DFT results

surface step MoO2Br2* + B* → MoO2Br* + BBr* on an Mo(110) slab carrying 23.2 preadsorbed B atoms per nm², 1.12 nm² of surface per periodic cell; optB88-vdW//rev-vdW-DF2 (remark: the same calculation in rev-vdW-DF2 missed its lab check on clean surfaces' barriers); energy of the transition state less that on the clean surface, both relative to the gas 2.35 eV
reaction Ru(Me-amd)2(CO)2* → Ru(CH3NC(CH3)NCH2)(Me-amd)(CO)2* + H* on Ru(0001) precovered with 1.9 Me-amd per nm², 1.59 nm² cell, Me-amd: N,N'-dimethylacetamidinate; rev-vdW-DF2 (remark: this method missed its lab check on clean surfaces' barriers; the clean surface was searched harder than the layer); energy of the transition state less that on the clean surface, both relative to the gas 1.29 eV
CH3CH2OH* dissociation to CH3CHOH* and H* on the Ir(111) surface at a Cp precoverage of 1.9 nm⁻², 1.61 nm² of surface per periodic cell; r2SCAN+rVV10//rev-vdW-DF2 (remark: the same calculation in rev-vdW-DF2 missed its lab check on clean surfaces' barriers; the layer has a lower arrangement that the search missed; it binds differently on the clean surface; the clean surface's cell may differ in width); energy of the transition state less that on the clean surface, both relative to the gas 0.15 eV
the reaction Rh(CH2CHCH2)(CO)2* → Rh(CO)2* + CH2CHCH2* on Rh(211) precovered with 7.5 NH per nm², 1.07 nm² cell; r2SCAN+rVV10//rev-vdW-DF2 (remark: the same calculation in rev-vdW-DF2 missed its lab check on clean surfaces' barriers; the layer rearranges into a higher form than its reference, and a lower one may exist; the slab's lower magnetic state isn't used; the clean surface's value is doubtful); energy of the transition state less that on the clean surface, both relative to the gas 2.57 eV